Computed values

## N at the coincidence interface of Cu(111) with bcc Ta(110), energetically most stable site, one solute per 0.78 nm², matched 14:10 in surface cells, 10.2° rotated, Ta at 3.1% and -2.7% strain
DFT-r2SCAN results
remark: an idealized interface, with no sites tried inside the Ta
d_min(N-Ta) at the N solute: 2.03 Å
d_min(N-Cu) at the N solute: 2.79 Å
N solute charge from Bader analysis: -1.74 e
volume of the Voronoi polyhedron around the N solute: 10.7 Å^3